AlHf<sub>2</sub>NZr in Cmc2<sub>1</sub> | MS-PBEl | formation energy: -0.95 eV/atom
scheelite-type MoO<sub>4</sub>Sr in I4<sub>1</sub>/a, Y dopant on a Mo site, doped with 25% yttrium | DFT (LDA) | net spin moment of the cell: 3 μB | largest spin moment on one atom: 0.599 μB
HfP<sub>2</sub>Y in R-3m | HISS+SOC | density of states within about 0.2 eV of the Fermi level: 0.282 states/eV per atom | mean Fermi velocity: 8.379 10⁵ m/s
Mg3Al2GeO8 in Cm, neutral O vacancy (site 3 of 8), 28-atom cell | SOGGA | calculated widest gap near the Fermi level: 2.748 eV | calculated gap between filled and empty levels: 2.748 eV
Sc4Pt3Ag in R-3m, W substituting for Sc (8-fold site), 1 in 16 | r2SCAN+SOC (remark: doubtful: it includes the strain energy of another functional's geometry) | substitution energy: 3.46 eV
AlCu<sub>4</sub>Ga<sub>3</sub>Te<sub>8</sub> in C2 | DFT (r2SCAN) | density: 5.731 g/cm³ | mean distance to the nearest neighbour: 2.590 Å | lattice constant a: 8.538 Å | lattice constant b: 12.01 Å | lattice constant c: 8.542 Å | β of the conventional cell: 90.00 °
AlSr in Cmcm, neutral C interstitial, 32-atom supercell, Al-rich conditions | OFR2 (remark: doubtful: it includes the strain energy of another functional's geometry) | formation energy: 0.77 eV
IMg<sub>2</sub>S<sub>2</sub>Te<sub>5</sub>Zn<sub>6</sub> in P1, short dopant–dopant distance | HISS (remark: doubtful) | calculated widest gap near the Fermi level: 1.804 eV
C<sub>3</sub>Cr<sub>2</sub>Ti<sub>2</sub>(001) in C2/m, film 4.8 angstroms in thickness | mBEEF (remark: doubtful: it includes the strain energy of another functional's geometry) | surface energy: 2.17 J/m2
ScSe(11-20) in P6<sub>3</sub>/mmc, film 3.7 angstroms in thickness | DFT-PBEsol | mean distance to the nearest neighbour: 2.615 Å | distance between the film's outermost nuclei: 2.458 Å | shortest distance between two atoms: 2.615 Å
Fe<sub>5</sub>Sn<sub>3</sub> in Cmmm | SevenNet-l3i5 (machine-learned potential) (remark: doubtful: it relaxed to a cell whose proportions differ from the given one's by over 8%) | volume: 15.1 Å³/atom
MgPt<sub>2</sub>Sc<sub>2</sub>(100) in P4/mbm, film 11.2 angstroms in thickness | DFT-PBEsol | surface energy: 1.62 J/m2
Hf<sub>6</sub>Zn<sub>7</sub>(10-11) in R-3m, film 13.3 angstroms in thickness | r2SCAN+rVV10 | work function: 3.83 eV
SiU(010) in Pnma, film 3.5 angstroms in thickness | PBEsol+SOC | density of states within about 0.2 eV of the Fermi level: 2.106 states/eV per atom | largest spin moment on one atom: 2.508 μB | largest orbital moment on one atom, in size: 1.335 μB
GaN<sub>6</sub>Sc<sub>2</sub>Y<sub>3</sub> in Cm, neutral N monovacancy (next to 1 Sc and 5 Y), 36 atoms per supercell | WC | calculated widest gap near the Fermi level: 0.881 eV | calculated gap between filled and empty levels: 0.000 eV
ordered Ba<sub>0.25</sub>Sr<sub>0.75</sub>S in Cmmm, Cl dopant on a S site (next to 2 Ba and 4 Sr), sublattice concentration 1/16 | DFT (r2SCAN) | lattice constant a: 8.680 Å | lattice constant b: 12.28 Å | lattice constant c: 4.332 Å | mean distance from the doped site to its 6 nearest neighbours: 3.164 Å | change in volume per atom: -0.410 %